{"compound": "Li2SrTa2S7", "space_group": "I4/mmm", "system": "at the lattice parameters of Li2SrTa2Se7", "method": "GGA-PBEsol", "density of states within about 0.4 eV of the Fermi level [states/eV per atom]": 0.157}
{"compound": "Na2NiO2", "space_group": "Cmc21", "method": "AM05", "calculated smallest direct gap [eV]": 0.979}
{"compound": "L10 NiZn", "method": "WC", "density of states within about 0.2 eV of the Fermi level [states/eV per atom]": 0.299}
{"compound": "AuHgSn8", "space_group": "C222", "system": "[100] axis strained uniaxially by +0.8%", "method": "GGA-PBE", "remark": "doubtful", "density of states within about 0.2 eV of the Fermi level [states/eV per atom]": 0.364}
{"compound": "Na2NI", "space_group": "P-6m2", "method": "PET-MAD-S 1.6 (machine-learned potential)", "energy of formation [eV per atom]": -0.73}
{"compound": "kalsilite (KAlSiO4)", "space_group": "P63", "system": "(11-20) biaxial strain, ε = -2%", "method": "GGA-PBEsol", "energy relative to the unstrained cell [meV/atom]": 6.193, "mean in-plane stress, positive in tension [GPa]": -3.297}
{"compound": "GaAl2N3", "space_group": "P3m1", "system": "33% unlike-species pairs, P3m1 ordering", "method": "PET-OMat-S (machine-learned potential)", "energy relative to the P3m1 order with 17% unlike pairs [meV/atom]": 0.481}
{"compound": "MnPd2", "space_group": "Pnma", "system": "+1.5% uniaxial strain along [001]", "method": "GGA-PBE", "calculated band gap [eV]": 0.00}
{"compound": "AgZnH2", "space_group": "P4/mmm", "method": "PET-OMAD-S (machine-learned potential)", "elastic constant C11 [GPa]": 135.9, "elastic constant C12 [GPa]": 50.67, "elastic constant C13 [GPa]": 28.16, "elastic constant C33 [GPa]": 50.23, "elastic constant C44 [GPa]": -14.00}
{"compound": "CSi3", "space_group": "P3m1", "system": "[0001] axis strained uniaxially by +1.2%", "method": "GFN1-xTB (tight binding)", "calculated band gap [eV]": 0.00}
{"compound": "ordered Sn0.125Si0.375Ge0.5", "space_group": "Pm", "method": "GFN1-xTB (tight binding)", "volume [Å³ per atom]": 24.1}
{"compound": "ordered Sn0.2Si0.8C", "space_group": "R3m", "system": "[0001] axis strained uniaxially by -1.6%", "method": "GFN1-xTB (tight binding)", "volume [Å³ per atom]": 11.5}
{"compound": "Sc2NAs", "space_group": "P3m1", "method": "PET-OMat-S (machine-learned potential)", "lowest optical phonon at the zone centre (negative if imaginary) [cm⁻¹]": 90.52}
{"compound": "cobalt(II) selenide", "space_group": "P63/mmc", "method": "GGA-PBEsol", "density [g/cm³]": 8.217, "mean distance to the nearest neighbour [Å]": 2.415, "lattice constant a [Å]": 3.551, "lattice constant c [Å]": 5.102, "mean distance from the Se site to its 6 nearest neighbours [Å]": 2.415, "expt.": "density 7.65 g/cm³ (288 to 298 K), a = 3.62, c = 5.286 Å (NiAs type, 298 K)"}
{"compound": "ordered Hf0.25Ti0.25Zr0.5O2", "space_group": "P-42m", "system": "[001] axis strained uniaxially by -3%", "method": "GGA-PBEsol", "energy relative to the unstrained cell [meV/atom]": 10.68, "uniaxial stress, positive in tension [GPa]": -10.87}
{"compound": "Mg4H7F", "space_group": "Amm2", "system": "-1.5% uniaxial strain along [010]", "method": "GGA-PBEsol", "lowest optical phonon at the zone centre (negative if imaginary) [cm⁻¹]": 121.3, "mean electronic relative permittivity": 3.663, "long-wavelength refractive index (mean over directions)": 1.914}